Calculated properties

1. interstitial H near the interface of SiO2 on the polar faces of 4H-SiC (model 3), 5.0 Å into the 4H-SiC from interface 1, the Si face, (0001), of 4H-SiC against SiO2, bonded to 1 C + 1 Si at charge +1, bonded to 4 Si at charge -1: hybrid DFT (HSE06) (remark: one site in one model; a metastable level; this method missed its lab check; includes rebonding) vertical 0-to-+1 level measured from the valence band maximum of 4H-SiC -0.24 eV, E(q = +1, geometry of q = 0) − E(q = +1, relaxed geometry) 2.81 eV, 1D configuration coordinate offset ΔQ, charge states +1/0 2.9 amu^½ Å